Simulation summary

Calculations on trigonal KSO3Cl (space group #164) with r2SCAN yield an energy separation between the two highest valence bands of 0.00 eV.

Calculations on LaYCuZn (space group F-43m) with r2SCAN yield a free-carrier plasma energy without interband screening of 4.08 eV, a lowest plasmon frequency of 11.92 eV, a localised surface plasmon Q factor (−ε_1/ε_2) for 633 nm light of 0.26, an absorptance averaged over the solar spectrum in the opaque limit of 42 %, a luminous transmittance of a 10 nm thick film of 36 % and a ⟨ε_2^inter⟩ (800–2500 nm) of 34.

With r2SCAN, we obtain for orthorhombic SrCo2Sn8 (space group #66) a D(E_F) with spin-orbit interaction of 0.45 per eV per atom.

With r2SCAN, we obtain for tetragonal Hf3TaFe4 (space group #123) an elastic shear modulus of 80.7 GPa, an elastic modulus of 209 GPa, a ν of 0.30, a volumetric mass density of 12.9 g/cc, an incompressibility K of 171 GPa and an A^U of 0.39.